formula; symmetry; system; method; remark; result
gas-phase dissociative ionization e⁻ + InMe3(CO) → InMe3 + CO⁺ + 2 e⁻; -; -; CCSD(T)//ωB97X-D3(BJ); not checked against measurements; thermochemical threshold energy at 0 K 14.18 eV
2H-WS2; P63/mmc; Si on W's site; G₀W₀@r2SCAN + r2SCAN+rVV10 relaxation energies; "not converged with the cell's size; not checked against measurements"; transition level above valence band (-1/-2) 0.92 eV
Hf0.5Zr0.5O2 in the tetragonal P42/nmc structure with Sb replacing 6.25% of the cations, charge-balanced by vacancies on 1.56% of the O sites; -; fully relaxed, single Hf15Zr15Sb2O63 SQS; DFT (LDA); "the same calculation in r2SCAN+rVV10 missed its lab check; the tetragonal cell is distorted, and is tetragonal only on average"; energy relative to the polar Pca21 phase 12.3 meV per formula unit
fluorinated monoclinic HfO2(-111) at a coverage of 18.3 F nm⁻²; -; one impact of a neutral 15 eV Ar atom, incident along the normal, aimed at a point 0.1 Å from the middle of the widest gap between the top atoms, on a line that passes 1.73 Å from F 1.0 Å above the top and 1.85 Å from F 0.3 Å above the top, slab at 0 K, depths below the host's highest atom, negative above it; r2SCAN molecular dynamics; "the total energy wasn't well conserved; one trajectory, not a mean"; "gain in potential energy (at 1.3 fs) -0.03 eV; gain in potential energy (at 8.9 fs) -0.01 eV; gain in potential energy (at 16.6 fs) 0.35 eV; gain in potential energy (at 24.5 fs) 1.90 eV; gain in potential energy (at 33.5 fs) 7.67 eV; gain in potential energy (at 37.7 fs) 10.77 eV"
the gas-phase dissociative ionization e⁻ + BiOF → BiF + O⁺ + 2 e⁻; -; -; ωB97M-V//ωB97X-D3(BJ); not checked against measurements; thermochemical threshold energy at 0 K 17.25 eV
gas-phase reaction [RuCp(CO)2]2 → 2 RuCp(CO)2; -; -; PBE0-D3(BJ); not checked against measurements; "dissociation enthalpy at 298 K 208.7 kJ/mol; reaction entropy at 298 K and 1 bar 214 J/(mol K)"
diamond-cubic Ge; Fd-3m; Ir on Ge's site, net spin 0 μB at charge +1 and 1 μB at charge 0; hybrid DFT (HSE06); "other motions may carry the capture; the carrier changes its orbital on the way; such barriers missed their lab check, and real ones can be far lower"; Marcus capture barrier (electron capture at charge +1) 0.49 eV
cyclo[CH(O)CH2CHCHCHCH2CH2CH]* → cyclo[CH(O)CH2CHCHCHCHCH2CH]* + H* on Cu(111); -; -; rev-vdW-DF2; this method missed its lab check; activation barrier from the adsorbed reactant 0.70 eV
alpha-quartz SiO2; -; Zr_Si–Vac_O complex, charge -1, spin 1/2, about C1 symmetry, nucleus: O with 2 Si at 1.60 to 1.62 Å, 3.63 Å from the atom with the most spin; hybrid DFT (HSE06); -; "isotropic ¹⁷O hyperfine coupling a -6.46 MHz; axial ¹⁷O hyperfine coupling b (A∥ = a + 2b) -0.75 MHz; quadrupole coupling eQVzz/h of ¹⁷O -5.38 MHz; field-gradient asymmetry η 0.14; net spin on the atom (in its Voronoi cell) 0.023 electrons; net s spin on the atom (in its PAW sphere) 0.001 electrons"
amorphous Si3N4 with surface densities of 4.3 NH2 and 4.3 NH per nm²; -; "bis(ethylcyclopentadienyl)ruthenium adsorbed on a full inhibitor layer of 1,2,4-triazole (bound by triazole + NH2* → C2H2N3* + NH3; 3.4 per nm²), simulation cell cross-section 1.16 nm²"; rev-vdW-DF2//r2SCAN+rVV10; "not checked against measurements; one patch of a glass that a learned potential made; the slab has a lower form"; molecular adsorption energy (negative if bound) -0.80 eV
reaction Ir(acac)(CO)2* + O* → Ir(CH3C(O)CC(CH3)O)(CO)2* + OH* on Ir(111) precovered with 5.0 O per nm²; -; 1.61 nm² cell, acac: acetylacetonate; rev-vdW-DF2; -; "C-H distance in the transition state (breaking bond) 1.51 Å; H-O distance in the transition state (forming bond) 1.16 Å; magnitude of the transition state's imaginary frequency (rigid slab) 1052 cm-1; net Bader charge on the adsorbate in the transition state -0.70 e; zero-point correction to the forward barrier -0.19 eV"
HF-mediated splitting of the Hf–O bond in the Hf(OH)3-OSi(OH)3 cluster model of hafnium silicate in aqueous media; -; microsolvated by 3 extra waters, 1 mol/L etchant, metal binds the entering ligand first; ωB97M-V/SMD//B3LYP-D4; "this method missed its lab check; includes the metal's uptake of water; the metal may hold too few waters; forms with a further bridge, which can be much lower, were left out"; electronic energy of the product complex relative to the separated reactants -145.4 kJ/mol
bare Ru(0001); -; "Cl atom (bonded to W, and to Ru of the surface; one of 2 alike) of intact adsorbed WCl5, coverage 0.99 per nm²"; r2SCAN ΔSCF on r2SCAN+rVV10 geometries; "not checked against measurements; at best metastable, as a reacted form is lower"; "core-level Cl 2p3/2 binding-energy shift (relative to Cl bonded to H in gaseous HCl, after adding the adsorbate-free surface's work function) -3.49 eV; initial-state part of the Cl 2p3/2 shift (relative to Cl bonded to H in gaseous HCl, after adding the adsorbate-free surface's work function) 0.82 eV; final-state (screening) part of the Cl 2p3/2 shift (relative to Cl bonded to H in gaseous HCl, after adding the adsorbate-free surface's work function) -4.31 eV"
O vacancy with extra NH, near the a-Al2O3/a-InGaZn4O7 interface; -; 0.2 Å into the a-Al2O3 from interface 1; hybrid DFT (HSE06); "one site in one model; a nearby site is lower; a lower state of another sort isn't counted; a lower structure may be missing; not checked against measurements"; "binding energy (positive if bound) relative to a free NH radical (Fermi level at mid-gap of amorphous InGaZn4O7) 2.60 eV; binding energy (positive if bound) relative to a free NH radical (Fermi level at the CBM of amorphous InGaZn4O7) 5.08 eV"
a free-standing (101) film of 5 cation layers cut from monoclinic (P21/c) ZrO2; -; bare; PBEsol on r2SCAN+rVV10 geometries; not checked against measurements; "surface energy (mean of both faces) 1.60 J/m2; energy relative to the bulk monoclinic (P21/c) phase 828.8 meV per cation; magnitude of the difference between its faces' vacuum levels 0.00 eV"
I in place of one Si atom 3.1 Å below the Si-terminated PtSi(011) surface; -; axes b < a < c; RPBE on rescaled rev-vdW-DF2 geometries; the same calculation in rev-vdW-DF2 missed its lab check on pure metals; "substitution energy (I taken from gaseous HI minus ½ H2, Si returned to solid Si) 4.19 eV; segregation energy (from the like site 5.1 Å deep, negative if this site is favored) 0.13 eV"
gas-phase ligand-exchange reaction GeCl4 + SiH(CH3)3 → GeHCl3 + SiCl(CH3)3; -; -; PBE0-D3(BJ)//ωB97X-D3(BJ); not checked against measurements; reaction enthalpy at 298 K -55.7 kJ/mol
amorphous In-Ga-Zn oxide (In:Ga:Zn = 1:1:2); -; metal atom (of those within 4 Å) whose 1s level changes most at an O vacancy (charge +2); HSE06 ΔSCF on r2SCAN geometries; "not checked against measurements; a learned potential made the glass; some sites aren't minima in HSE06; most sites include a lasting rearrangement of the glass"; scatter (1σ) of the core-level Ga 2p binding-energy shift (over 4 sites where that is Ga) 0.39 eV
Y2Ni12As7; P-6; cell and coordinates from the r²SCAN meta-GGA; DFT-PBEsol; -; "ballistic conductance per area (across the (0001) plane) 0.396 ×10¹⁵ S/m²; ballistic conductance per area (across the (10-10) plane) 0.177 ×10¹⁵ S/m²; ballistic conductance per area (across the (11-20) plane) 0.178 ×10¹⁵ S/m²; ballistic conductance per area (across the (10-11) plane) 0.373 ×10¹⁵ S/m²"
surface-bound Ni(CH3N(CH3)CH2CHN(CH3)CH3)Cl2 on NiSi2(111) with silicon termination; -; -; RPBE//rev-vdW-DF2; "the same calculation in rev-vdW-DF2 missed its lab check; some starts fell apart, so it may be short-lived"; formation energy (against Ni(s), CH4(g), NH3(g), HCl(g) and H2(g)) 7.98 eV
alpha-CaF2; -; Li_i, lowest-energy structure on the migration pathway; DFT-PBEsol; not checked against measurements; isotropic principal value of the elastic dipole (positive if it expands the crystal) (charge +1, Fermi level at the valence band top) 2.4 eV
pristine C54-TiSi2(001); -; "reaction [C5H4N]* + HfCl4 → Cl* + [C5H4N]HfCl3* at a full inhibitor layer of pyridine (bound by pyridine → C5H4N* + H*; 3.8 per nm²), less one molecule per cell,, surface cell area 1.57 nm², p = 10 Pa"; transition-state theory on r2SCAN+rVV10; "not checked against measurements; from a constrained structure, not a true saddle; the product can fall back, so it assumes a further step that takes 1 s; the slab has a lower form; the top may be a constrained point on the way into the layer; with estimated vibrations"; "log10 of the net rate per site in s⁻¹, ignoring competing reactions (150 °C) -14.6; log10 of the net rate per site in s⁻¹, ignoring competing reactions (250 °C) -14.4; log10 of the net rate per site in s⁻¹, ignoring competing reactions (350 °C) -14.3"
OH⁻ attack on SiH3-Br in water leading to Si–Br cleavage; -; 3 additional explicit water molecules, 1 M etchant, direct pathway without adduct formation; ωB97M-V/SMD//B3LYP-D4; "this method missed its lab check; no saddle was found, so a constrained structure stands in for it; in ωB97M-V/SMD it lies below a neighboring minimum, so is no barrier from that side"; Gibbs energy of the transition state relative to the separated reactants (Si-O forms, Si-Br breaks and H transfer, 25 °C) 29.6 kJ/mol
amorphous InGaZnO4 (cooled at 270 K/ps); -; O atom (bonded to 2 Ga and 1 Zn at 1.84 to 1.92 Å), defect-free, quenched sample 7; HSE06 on r2SCAN geometries; "such values missed their lab check; a learned potential made the glass; the sign means little, as η is near 1"; quadrupole coupling C_Q of ¹⁷O 4.63 MHz